{"formula": "CaZnSi2N4", "sg": "I-4", "xc": "DFT-r2SCAN", "ΔH_f [eV atom⁻¹]": -1.1}
{"formula": "SrCaPu₂Te₄", "sg": "P2/m", "xc": "DFT-HSE06", "calculated bandgap [eV]": 0.0}
{"formula": "YCo3Ga2", "sg": "P6/mmm", "xc": "DFT-r2SCAN", "4p orbital population per Ga atom (occupied states)": 2.5, "E_F-referenced center of mass of the occupied Ga 4p partial DOS [eV]": -3.62}
{"formula": "Hg2GaBr", "sg": "P21/m", "xc": "r2SCAN+rVV10", "E_F-referenced center of mass of the occupied Br 4p partial DOS [eV]": -3.98}
{"formula": "Ta₅NbMn₄", "sg": "P4/mmm", "xc": "DFT-r2SCAN", "mean Ta Bader volume [Å³]": 15.4, "mean Nb Bader volume [Å³]": 16.6, "mean Mn Bader volume [Å³]": 14.0}
{"formula": "Ca₃Mg₂Au₃", "sg": "P6₃/mcm", "xc": "DFT-r2SCAN", "400–700 nm absorption cross section per volume of a sphere in water in the small-particle limit [μm²/μm³]": 34, "700–1350 nm absorption cross section per volume of a sphere in water in the small-particle limit [μm²/μm³]": 4.6}
{"formula": "C18H16N2O6", "sg": "P-1", "xc": "r2SCAN+rVV10", "electron density-of-states effective mass [m0]": 7.2, "N_c at 300 K [per cm³]": 4.9e+20, "energy separation to the next conduction band [eV]": 0.94, "hole effective mass [m0]": 2.6, "m_dh* [m0]": 5.0, "effective valence band density of states (300 K) [per cm³]": 2.8e+20}
{"formula": "MgMnP2O7", "sg": "P-1", "xc": "r2SCAN+U", "electron density-of-states effective mass [m0]": 0.57, "N_c at 300 K [per cm³]": 1.1e+19, "energy offset of the next same-spin conduction band [eV]": 0.43, "hole effective mass [m0]": 19, "m_dh* [m0]": 14, "effective valence band density of states (300 K) [per cm³]": 1.4e+21}
{"formula": "YPt₉In₂", "sg": "P4/mmm", "xc": "DFT-r2SCAN", "mean Bader charge on yttrium atoms [e]": 1.80, "mean Bader charge on platinum atoms [e]": -0.45, "mean Bader charge on indium atoms [e]": 1.13}
{"formula": "Y₂TiIr₄Ge₃", "sg": "P4̄m2", "xc": "DFT-r2SCAN", "stiffness coefficient c11 [GPa]": 228, "stiffness coefficient c12 [GPa]": 145, "stiffness coefficient c13 [GPa]": 137, "stiffness coefficient c33 [GPa]": 262, "stiffness coefficient c44 [GPa]": 41.1, "stiffness coefficient c66 [GPa]": 85.1}
{"formula": "CaAuGa", "sg": "Pnma", "xc": "DFT-r2SCAN", "density of states at the Fermi energy [per eV per atom]": 0.41}
{"formula": "ScRh3", "sg": "I4/mmm", "xc": "DFT-r2SCAN", "density of states at the Fermi energy [per eV per atom]": 0.71}